Calculated properties

## Zn2OS [I-42d]
strained cells' levels (r2SCAN, without spin-orbit coupling) results
hole deformation potential: 1.6 eV

## Y3Ni6Zn2 [Im-3m]
DFT-r2SCAN results
spectral width of the hyperbolic region: 0.00 eV
C*: 7
color coordinate L*: 83.9
CIELAB red–green component: 1
CIELAB b*: 7
minimum plasma frequency over polarization directions: 2.29 eV

## CaAgSb [Pnma], (210) surface
DFT-r2SCAN results
E_vac − E_VBM: 4.22 eV

## ZrSnO4 [P2/c]
DFT-PBEsol results
D_calc: 6.23 g/cm^3
energy relative to competing phases: 45 meV atom⁻¹